| compound | space group | functional | remark | result |
|---|---|---|---|---|
| NaYS2 | R-3m | r²SCAN | - | elastic modulus c11 115 GPa; elastic modulus c12 29.1 GPa; elastic modulus c13 24.0 GPa; elastic modulus c33 71.2 GPa; elastic modulus c44 27.4 GPa; elastic modulus c14 4.1 GPa |
| hexagonal CoNb4S8 | P63/mmc, hexagonal | r²SCAN | - | ρλ figure of merit along the worst transport axis 122 ×10⁻¹⁶ Ω m² |
| NbRuPt | Cmcm | r²SCAN | - | ρλ figure of merit along the worst transport axis 14.2 ×10⁻¹⁶ Ω m² |
| orthorhombic BaIrMg2 | Cmcm, orthorhombic | r²SCAN | metallic, and in good metals electrons carry most of the heat | bulk-to-shear modulus ratio 1.80; speed of sound (longitudinal) 3.44 km/s; shear wave velocity 1.94 km/s; Debye-averaged speed of sound 2.16 km/s; Debye characteristic temperature 217 K; amorphous limit of the lattice thermal conductivity 0.46 W/m·K |